{"formula": "Pt₃TeSSe₄", "case": "2D sheet, uniaxial Δa/a0 = +1.6%, with a the shortest lattice vector", "xc": "HSE06@PBE", "remark": "doubtful", "electron affinity (EA) [eV]": 4.4}
{"formula": "CdSnO₂", "sg": "P4mm", "case": "at 2 GPa", "xc": "SevenNet-l3i5+D3(BJ) (machine-learned potential)", "minimum optical phonon frequency ω_min at the Γ point (imaginary modes negative) [cm^-1]": 91.86}
{"formula": "WNb3Mo2C3", "sg": "P3m1", "xc": "r²SCAN", "ρ [g/cm³]": 9.608, "mean distance to the closest neighbouring atom [angstrom]": 2.151, "cell length a [angstrom]": 3.100, "cell length c [angstrom]": 14.34, "mean distance between the tungsten site and the 3 closest atoms [angstrom]": 2.130}
{"formula": "Co₅Ni₃Si₂Ge₂", "sg": "Pmm2", "xc": "PBE", "density of states N(E) averaged over approximately EF ± 0.4 eV [states/eV per atom]": 0.864, "spin polarization around the Fermi energy [%]": -9.90, "largest local spin magnetic moment μ_spin [Bohr magnetons]": 0.309}
{"formula": "BaSrOSe", "sg": "P4/mmm", "xc": "PBE", "average electron effective mass [m₀]": 0.39}
{"formula": "ordered In₀.₇₅Sc₀.₂₅N", "sg": "P3m1", "xc": "LDA", "minimum optical phonon frequency ω_min at the Γ point (imaginary modes negative) [cm^-1]": 66.14}
{"formula": "GeTe", "case": "2D sheet", "xc": "PBE", "electron affinity (EA) [eV]": 4.2}
{"formula": "HfW₃Si₃Ge", "sg": "Pm", "xc": "PBE", "mean atomic volume [A^3/atom]": 15}
{"formula": "IrPt2PdSi4", "sg": "Pm", "case": "+2% biaxial strain in the (001) plane", "xc": "PBE", "mean atomic volume [A^3/atom]": 15}
{"formula": "VSnS₄", "sg": "P3m1", "case": "ferromagnetically ordered", "xc": "LDA", "net spin moment [Bohr magnetons per atom]": 0.2}
{"formula": "Tm3Co6Sn5", "sg": "Immm", "xc": "PBE", "cell length a [angstrom]": 4.295, "cell length b [angstrom]": 9.604, "cell length c [angstrom]": 12.31}
{"formula": "In₂AlN₃", "sg": "P-3m1", "case": "at 8 GPa", "xc": "PBEsol", "average electron effective mass [m₀]": 0.14}
{"formula": "Al₃P₅N₈", "sg": "Pmm2", "xc": "rev-vdW-DF2", "mean atomic volume [A^3/atom]": 12}
{"formula": "NaTmO₂", "sg": "I4₁/amd", "case": "+3% isotropic strain within the (001) plane", "xc": "r²SCAN", "net spin moment [Bohr magnetons per atom]": 0.5}
{"formula": "PbRu₂ZrO₆", "sg": "P4/mmm", "xc": "PBEsol", "mean atomic volume [A^3/atom]": 12}
{"formula": "Sn₆O", "sg": "P-31m", "case": "at 8 GPa", "xc": "PBEsol", "cell length a [angstrom]": 5.764, "cell length c [angstrom]": 5.155, "ρ [g/cm³]": 8.154, "mean distance to the closest neighbouring atom [angstrom]": 2.405, "minimum first-shell distance around O [angstrom]": 2.405, "largest O–ligand distance in the first coordination shell [angstrom]": 2.405}